Calculated properties

## F on O's site in amorphous InGaZnO4, charge -1, as a fluoride ion, with two electrons trapped near it, with F bonded to Zn at 2.07 Å, Zn at 2.13 Å, Zn at 2.21 Å, Zn at 2.23 Å
r²SCAN results
remark: a learned potential made the glass; the ion has left its site, so it's more like an interstitial near a neutral vacancy
highest harmonic wavenumber of the defect with the host atoms frozen: 345 cm⁻¹
Bader charge of that F: -0.81 e

## F on O's site in amorphous Ga2O3, charge -1, as a fluoride ion, with two electrons trapped near it, with F bonded to Ga at 1.98 Å, Ga at 1.98 Å
r²SCAN results
remark: a learned potential made the glass
highest harmonic wavenumber of the defect with the host atoms frozen: 405 cm⁻¹
Bader charge of that F: -0.81 e